DFT results

formula & symmetry & case & theory & remark & result \\
\hline
rhombohedral Bi2Se3 & R-3m & interstitial Zn, in the growth that favours it most, with chemical potentials relative to the elements of -0.93 eV for Zn & r²SCAN+rVV10 with HSE06 band edges + a hydrogenic model with r²SCAN's band mass & a lower state may be missing; not checked against measurements & energy of formation for net charge +1 with the electron chemical potential at the VBM 0.25 eV; energy of formation for net charge 0 with the electron chemical potential at the VBM 1.06 eV \\
Ge(100)-(2×1), with one SH and one H on each dimer, and every SH on the same side of the row & - & gain peak (mostly the S-H stretch of weakly hydrogen-bonded SH bonded to Ge) in the infrared difference spectrum (after less before, reacting groups only, field normal to the surface, 20 cm-1 line width) of the step S-H* + Hf(NMe2)4 → S-Hf(NMe2)3* + HNMe2, 1.3 nm² cell & r²SCAN+rVV10 & not checked against measurements; the product may have lower forms & IR intensity gain per cell, expressed as a single line of equal peak height 3.3 km/mol \\
hydroxylated (101) surface of α-cristobalite SiO₂, 4.9 OH nm⁻², all single silanols & - & reaction O-H* + Ni(iPr-amd)2 → O-Ni(iPr-amd)* + HiPr-amd (first ligand exchange; iPr-amd = N,N'-diisopropylacetamidinato), 1.63 nm² supercell & r²SCAN+rVV10 & not checked against measurements; the path was followed in a higher electronic state & reaction energy ΔE, separated reactants → adsorbed products (before desorption) -1.70 eV; energy required to desorb the gaseous product 1.28 eV \\
dissociation of adsorbed Si₃H₈ into adsorbed SiH₃SiH₂ and SiH₃ on Ni/Si-terminated NiSi(010) (lattice parameters b < a < c) & - & - & harmonic transition-state theory on RPBE//rev-vdW-DF2 & a pose with a barely broken bond is lower & log10 of the reverse reaction rate per site in s⁻¹ at unit coverages and 300 °C -1.2 \\
cubic Ta & Im3̄m & randomly distributed Ir_Ta substitutional defects, 12.0 defects per 100 lattice sites & PBEsol & - & Fermi-level DOS per atom 0.85 states/(eV atom) \\
amorphous Ga-Zn oxide (Ga:Zn = 1:5) & - & O atom (bonded to 1 Ga and 3 Zn; to 1 Ga and 2 Zn without the defect; 3.03 Å from the defect) at an O vacancy with one H 2.5 Å away (charge -1; as H on metal; the missing O was bonded to 1 Ga and 3 Zn; the metals nearest to the vacant site are Ga at 1.6 Å, Zn at 1.6 Å, Zn at 1.7 Å, Zn at 2.5 Å and Ga at 3.2 Å) & r2SCAN & not checked against measurements; a learned potential made the glass; metals trap two of the electrons, and in HSE06 such forms are almost never as stable as charge +1; without the cell's charged background, about 0.2 eV higher per unit of positive charge; with the core hole its sign may differ & O 1s binding energy shift in the initial-state approximation, relative to the O mean in the pristine film 0.43 eV; defect-induced initial-state shift in the O 1s binding energy of the same atom 0.36 eV \\
monoclinic HfO2 & P21/c & Nb on Hf's site next to interstitial H, net spin 0 μB at charge +2 and 1 μB at charge +1, in a metastable form at charge +1 & DD-r²SCAN & the pair isn't bound at some charges; such values missed their lab check & emission linewidth at 0 K for electron capture by the +2 charge state 0.59 eV \\
gas-phase oxidative addition MoHCp(CO)2 + Si2H6 → MoH(SiH3)2Cp(CO)2 & - & - & r²SCAN-D4//ωB97X-D3(BJ) & the same calculation in ωB97M-V missed its lab check on transition metals' reaction enthalpies & ΔH_r(T = 298 K) -155.2 kJ mol⁻¹ \\